Simulation summary

Q: What does DFT (r2SCAN) give for hexagonal MoP (at 4 GPa)?
A: The electronic DOS in a window of about ±0.2 eV centered on the Fermi energy is 0.359 states/eV per atom, the average electron speed at the Fermi level is 6.579 10⁵ m/s, the direction-averaged Drude plasma frequency is 5.599 eV, the ab-plane unscreened plasma frequency is 5.274 eV, the ħω_p,c is 6.199 eV and the bulk resistivity × MFP, directional mean is 11.34 10⁻¹⁶ Ω m².

Task: estimate the DFT (LDA) result for PtCuAl2 [P-6m2].
Answer: electronic DOS in a window of about ±0.2 eV centered on the Fermi energy 0.328 states/eV per atom

Q: What does DFT (PBEsol) give for B2 CoAl [Pm-3m]?
A: The electronic DOS in a window of about ±0.2 eV centered on the Fermi energy is 0.413 states/eV per atom, the average electron speed at the Fermi level is 3.267 10⁵ m/s, the G_Hill is 118.9 GPa, the E_VRH is 296.2 GPa, the elastic stiffness coefficient c11 is 303.3 GPa and the elastic stiffness coefficient c12 is 139.7 GPa.
As measured, it has a Young's modulus of 294 GPa (B2).

Q: What does DFT (PBEsol) give for LaRu2Si2 [I4/mmm, No. 139]?
A: The electronic DOS in a window of about ±0.2 eV centered on the Fermi energy is 0.440 states/eV per atom.

Task: estimate the DFT (r2SCAN) result for bcc Ta.
Answer: electronic DOS in a window of about ±0.2 eV centered on the Fermi energy 1.264 states/eV per atom and average electron speed at the Fermi level 6.124 10⁵ m/s

Q: What does DFT (PBEsol) give for tetragonal CsO2 [I4/mmm, No. 139]?
A: The electronic DOS in a window of about ±0.2 eV centered on the Fermi energy is 2.086 states/eV per atom, the average electron speed at the Fermi level is 0.989 10⁵ m/s, the direction-averaged Drude plasma frequency is 1.893 eV, the ab-plane unscreened plasma frequency is 1.459 eV, the ħω_p,c is 2.548 eV and the bulk resistivity × MFP, directional mean is 14.05 10⁻¹⁶ Ω m².

Q: What does DFT (r2SCAN) give for GaHgO2 [P63/mmc, No. 194]?
A: The electronic DOS in a window of about ±0.2 eV centered on the Fermi energy is 0.411 states/eV per atom.

Task: estimate the DFT (PBE) result for B32 GaLi (remark: doubtful).
Answer: electronic DOS in a window of about ±0.2 eV centered on the Fermi energy 0.156 states/eV per atom

Q: What does DFT (LDA) give for hcp Re (remark: doubtful)?
A: The electronic DOS in a window of about ±0.2 eV centered on the Fermi energy is 0.836 states/eV per atom.

Q: What does DFT (r2SCAN) give for N4VW3 [P-6m2, No. 187]?
A: The electronic DOS in a window of about ±0.2 eV centered on the Fermi energy is 0.426 states/eV per atom, the G_Hill is 203.5 GPa, the E_VRH is 518.9 GPa, the elastic stiffness coefficient c11 is 681.9 GPa, the elastic stiffness coefficient c12 is 191.3 GPa and the elastic stiffness coefficient c13 is 239.9 GPa.

Q: What does RPBE give for B11 AgZr (at 3 GPa)?
A: The electronic DOS in a window of about ±0.2 eV centered on the Fermi energy is 0.575 states/eV per atom and the average electron speed at the Fermi level is 4.847 10⁵ m/s.

Q: What does DFT (PBE) give for Cd2STe [R-3m, No. 166]?
A: The electronic DOS in a window of about ±0.2 eV centered on the Fermi energy is 0.251 states/eV per atom and the average electron speed at the Fermi level is 5.172 10⁵ m/s.